G0W0 from r2SCAN predicts that BeZn3Te4 (space group P-43m) (start: r²SCAN) has a lowest direct QP gap from one-shot GW starting from r2SCAN of 3.15 eV and a lowest direct bandgap relative to the fundamental bandgap (one-shot GW from r2SCAN) of 0.00 eV.